Calculated properties

| Compound | Space group | Method | Carrier concentration n = p in the undoped material at 900 K [cm^-3] |
|---|---|---|---|
| tetragonal Mg<sub>2</sub>HgZn<sub>2</sub>Se<sub>5</sub> | I-4m2 | r2SCAN + SOC | 7.8e+15 |